Task: estimate the r2SCAN meta-GGA result for BaCaSiO4 (space group Pnma, orthorhombic).
Answer: modulus of rigidity 41 GPa and Young modulus 106 GPa